formula, symmetry, functional, result
BAsF6, P63/mmc, r2SCAN+rVV10, net magnetization 0.00 μB/atom
RbFe₄Sb₁₂, Im3̄, r2SCAN meta-GGA, largest atomic magnetic moment 1.73 Bohr magnetons; magnetisation μ_0M 0.00 T; absolute DOS spin polarization at E_F 0.00 %; energy of the lowest non-ferromagnetic order relative to the ferromagnetic state -61 meV per magnetic atom
La₂ZrO₅, P2₁/m, r2SCAN meta-GGA, computed direct band gap 4.66 eV
Hf₂ON₂, C2/c, evGW0, computed band gap 3.49 eV